Computed values

InAu3Sn3 [R-3], (0001) surface, 11.9 Å film by LDA → density of states within about 0.2 eV of the Fermi energy 0.435 states/eV per atom
orthorhombic TiTaNbMo₆ [Fmm2], (010)-oriented surface, 13.3 Å film by PBEsol → density of states within about 0.2 eV of the Fermi energy 0.821 states/eV per atom
orthorhombic ScHfGe₄ [Amm2], (010)-oriented surface, 11.4 Å film by HSE06 → density of states within about 0.2 eV of the Fermi energy 0.379 states/eV per atom
rhombohedral Mg₄Au₃Cu [R3̄m], (112̄0)-oriented surface, 6.8 Å film by PBEsol → density of states within about 0.2 eV of the Fermi energy 0.363 states/eV per atom
Pt5AgZn6 [Cmmm], (010) surface, 18.0 Å film by r2SCAN → density of states within about 0.2 eV of the Fermi energy 0.275 states/eV per atom
LaYBi [P4/nmm], (100) surface, 9.2 Å film by LDA → density of states within about 0.2 eV of the Fermi energy 1.444 states/eV per atom
9R Li [R-3m], (0001) surface, 14.9 Å film by r2SCAN → density of states within about 0.2 eV of the Fermi energy 0.492 states/eV per atom
hexagonal BaSr₂Au₆ [P6/mmm], (101̄0)-oriented surface, 7.1 Å film by N12 (remark: doubtful) → density of states within about 0.2 eV of the Fermi energy 0.275 states/eV per atom
orthorhombic Ga₅Ge [Cmmm], (010)-oriented surface, 17.9 Å film by HISS → density of states within about 0.2 eV of the Fermi energy 0.322 states/eV per atom
monoclinic AuSn₄Sb₂ [C2/m], (100)-oriented surface, 17.8 Å film by r2SCAN (remark: doubtful) → density of states within about 0.2 eV of the Fermi energy 0.429 states/eV per atom
orthorhombic La₅CoAu₂ [Pbam], (010)-oriented surface, 18.6 Å film by r²SCAN+rVV10 → density of states within about 0.2 eV of the Fermi energy 0.957 states/eV per atom
trigonal Y₂CuAl₃ [P3m1] by PBEsol → density of states within about 0.2 eV of the Fermi energy 0.488 states/eV per atom, G_H 54.66 GPa, E_Hill 133.3 GPa, elastic constant C11 161.1 GPa, elastic constant C12 55.92 GPa, elastic constant C13 50.23 GPa
cubic MgAgSn [F4̄3m] by MS-B86bl → density of states within about 0.2 eV of the Fermi energy 0.351 states/eV per atom, Fermi-surface average of v_F 10.08 10⁵ m/s
tetragonal Sc₅Pd₄Al [P4/mmm], (110)-oriented surface, 4.6 Å film by r2SCAN (remark: doubtful) → density of states within about 0.2 eV of the Fermi energy 0.809 states/eV per atom
tetragonal SrPd₂Au₄ [I4/mmm], (100)-oriented surface, 10.4 Å film by PBEsol → density of states within about 0.2 eV of the Fermi energy 0.416 states/eV per atom
tetragonal TiNb₂B₂ [P4/mbm], (100)-oriented surface, 12.2 Å film by PBEsol → density of states within about 0.2 eV of the Fermi energy 0.833 states/eV per atom
tetragonal La₂NiAl₄Ge₂ [I4/mmm], (101)-oriented surface, 16.6 Å film by vdW-DF3-opt1 → density of states within about 0.2 eV of the Fermi energy 0.464 states/eV per atom
CoPdSi4 [R-3m] by PBEsol → density of states within about 0.2 eV of the Fermi energy 0.177 states/eV per atom
tetragonal Sc₄AgZn [P4/mmm], (110)-oriented surface, 6.9 Å film by HSE06 → density of states within about 0.2 eV of the Fermi energy 0.785 states/eV per atom
ScPd4Au5 [P-1] by r²SCAN+SOC → density of states within about 0.2 eV of the Fermi energy 0.304 states/eV per atom
orthorhombic Ca₂Ir₂Ni [Immm], (100)-oriented surface, 10.8 Å film by r²SCAN+rVV10 (remark: doubtful) → density of states within about 0.2 eV of the Fermi energy 0.717 states/eV per atom
RhZnSn [F-43m], (110) surface, 10.7 Å film by OFR2 (remark: doubtful) → density of states within about 0.2 eV of the Fermi energy 0.512 states/eV per atom
YZn2Ga2 [I4/mmm], (100) surface, 6.1 Å film by PBEsol (remark: doubtful) → density of states within about 0.2 eV of the Fermi energy 0.532 states/eV per atom
ilmenite cobalt(II) titanate, (0001)-oriented surface, 9.2 Å film by PBEsol → density of states within about 0.2 eV of the Fermi energy 0.701 states/eV per atom, electron spin polarization in an energy window around E_F -100 %, maximum site-projected spin moment 2.549 μB
monoclinic VMo₄ [C2/m] by HSE06 → density of states within about 0.2 eV of the Fermi energy 0.410 states/eV per atom
beta-uranium sesquinitride, (101̄1)-oriented surface, 8.3 Å film by PBEsol+SOC → density of states within about 0.2 eV of the Fermi energy 1.586 states/eV per atom, maximum site-projected spin moment 1.385 μB, magnitude of the largest atomic orbital magnetic moment 1.759 μB
orthorhombic Rh₂B [Pnma], (010)-oriented surface, 7.5 Å film by r2SCAN → density of states within about 0.2 eV of the Fermi energy 0.982 states/eV per atom
rhombohedral In₃Se [R3̄m], (101̄0)-oriented surface, 6.8 Å film by LDA → density of states within about 0.2 eV of the Fermi energy 0.349 states/eV per atom
Pt2NiAl4 [R-3m] by r2SCAN → density of states within about 0.2 eV of the Fermi energy 0.388 states/eV per atom
orthorhombic NbRh [Pmma], (100)-oriented surface, 20.4 Å film by HSE06 → density of states within about 0.2 eV of the Fermi energy 0.607 states/eV per atom
cubic Mg₃Gd [Fm3̄m], (110)-oriented surface, 5.1 Å film by LDA (VWN) (remark: not the ground state) → density of states within about 0.2 eV of the Fermi energy 1.302 states/eV per atom, electron spin polarization in an energy window around E_F -30.69 %, maximum site-projected spin moment 6.992 μB
tetragonal Ir₄CoAl₅ [P4/mmm] by LDA → density of states within about 0.2 eV of the Fermi energy 0.249 states/eV per atom, maximum site-projected spin moment 0.000 μB